Computed values

With r²SCAN, we obtain for SnRh2Ba (Pmmn, no. 59) a unscreened plasma energy of free electrons of 3.05 eV, a least unscreened plasma energy over polarisations of 1.44 eV, a lowest plasmon of 10.18 eV, a sunlight absorbed by an opaque piece of 46 %, a daylight through a 10 nm film of 30 % and a width of hyperbolic range of 0.00 eV. With r²SCAN, we obtain for Mn9Nb2Sc (C2/m, no. 12) a mean Bader basin volume (Sc) of 11.8 Å³, a mean Bader basin volume (Nb) of 17.2 Å³ and a mean Bader basin volume (Mn) of 15.0 Å³. Calculations on Ag2TeSe2S (Cmc21) with r2SCAN+rVV10 yield a theoretical least direct gap with spin-orbit coupling of 1.33 eV. Calculations on LaIr2P2 (P4/nmm) with r²SCAN yield an interband ε2 (0.5 eV) of 39, an interband ε2 (0.75 eV) of 28, an interband ε2 (1 eV) of 16, an interband ε2 (1.25 eV) of 18, an interband ε2 (1.5 eV) of 14 and an interband ε2 (2 eV) of 16. With r²SCAN, we obtain for LaPd2Al10 (Fmmm) an electrons per atom (filled shells, La 5d) of 2.5, a band centre from the Fermi level (filled shells, La 5d) of -2.75 eV, an electrons per atom (filled shells, La 4f) of 0.2, a band centre from the Fermi level (filled shells, La 4f) of -1.34 eV, an electrons per atom (filled shells, Pd 4d) of 9.3 and a band centre from the Fermi level (filled shells, Pd 4d) of -4.37 eV. Calculations on FePO4·H2O (C2/c) with r2SCAN+U shifted to the HSE06 gap yield a refractive index at long wavelengths of 1.78, an electronic permittivity of 3.17, a refractive index at 589 nm of 1.83, a birefringence at long wavelengths of 0.198, a birefringence at 589 nm of 0.237 and a Abbe number of 18. Calculations on At2Br (C2, no. 5) with r2SCAN+rVV10 yield a mean electron effective mass of 0.78 electron masses. With r2SCAN+U, we obtain for AmMnO3 (Pnma, no. 62) a sizes of spin moments (with spin-orbit coupling, Mn) of 3.35 μB, a sizes of spin moments (with spin-orbit coupling, Am) of 5.20 μB and a net spin moment (with spin-orbit coupling) of 1.77 μB per formula unit.